Q: What does r2SCAN+rVV10 give for praseodymium oxyselenide [P3̄m1]?
A: The bulk modulus is 108 GPa.

Task: estimate the HSEsol result for CaKBrCl₄ [Pna2₁].
Answer: energy of formation -1.71 eV/atom